## ordered In0.4Al0.6N [No. 166], neutral N vacancy defect (Vac_N) (site 3 of 3), vs. pure elements, 40 atoms/cell
GGA-PBE results
remark: doubtful
formation energy: 4.15 eV

## Hf2TiC3 [No. 164], neutral native C interstitial (C_i), vs. pure elements, 24 atoms/cell
GGA-PBEsol results
formation energy: 2.78 eV